DFT results

crystal & symmetry & case & theory & E_vac − E_CBM [eV] \\
\hline
LuTeH & P-6m2 & (11-20)-oriented surface, 9.6 Å thick layer & HISS & 3.11 \\
KIO2F2 & Pca21 & (100) surface, 12.4 Å film & DFT-HSE06 & 1.28 \\
PbAt2 & P63mc & sheet, 2 layers & r2SCAN+rVV10 & 3.81 \\
YBO2Se & Cmc21 & (100)-oriented surface, 8.4 Å thick layer & DFT (LDA) & 2.85 \\